Na10SrSn12 [I-43m, no. 217], lead on the tin site (Pb_{Sn}), 1 out of 24 / HSE06 / substitution energy: 0.07 eV
(001)-oriented Ta4SiSe8 surface [F-43m, no. 216], thickness t = 10.3 Å / r²SCAN / average nearest-neighbor distance: 2.436 Å / distance between the top and bottom atomic planes of the slab: 8.350 Å / minimum nearest-neighbour distance: 2.347 Å
PtN2O2 [R-3m, no. 166], nickel on the platinum site (Ni_{Pt}), 1 out of 7 / vdW-DF3-opt2 / calculated maximum gap around the Fermi energy: 0.917 eV / calculated E_gap (HOMO-LUMO): 0.700 eV
(110)-oriented Ti2PdCu2 surface [P4/nmm, no. 129], thickness t = 9.0 Å / r2SCAN+SOC / calculated band-gap energy: 0.00 eV